{"formula": "Sc2Y2GaAs5", "sg": "R-3m", "xc": "PET-OMAD-S (machine-learned potential)", "lowest optical phonon at the zone centre (negative if imaginary) [cm⁻¹]": 44.17}
{"formula": "In4AlN4Sb", "sg": "Imm2", "xc": "SevenNet-l3i5 (machine-learned potential)", "lowest optical phonon at the zone centre (negative if imaginary) [cm⁻¹]": 25.05}
{"formula": "Mg2Cd2S3Se", "sg": "Cmm2", "xc": "DFT-r2SCAN", "lowest optical phonon at the zone centre (negative if imaginary) [cm⁻¹]": 55.25}
{"formula": "Ta4Mo3", "sg": "P6/mmm", "xc": "PET-MAD-S 1.6 (machine-learned potential)", "lowest optical phonon at the zone centre (negative if imaginary) [cm⁻¹]": 110.9}
{"formula": "Nb3WCo2Ge3", "sg": "Amm2", "xc": "SevenNet-l3i5 (machine-learned potential)", "lowest optical phonon at the zone centre (negative if imaginary) [cm⁻¹]": 85.26}
{"formula": "B6Sb", "sg": "R-3m", "xc": "PET-OMAD-S (machine-learned potential)", "lowest optical phonon at the zone centre (negative if imaginary) [cm⁻¹]": 158.9}
{"formula": "BaCu2SiTe4", "sg": "I222", "xc": "PET-OMat-S (machine-learned potential)", "lowest optical phonon at the zone centre (negative if imaginary) [cm⁻¹]": -26.00}
{"formula": "Ru3Ag2Co2", "sg": "C2/m", "xc": "MACE-MPA-0 (machine-learned potential)", "lowest optical phonon at the zone centre (negative if imaginary) [cm⁻¹]": 84.55}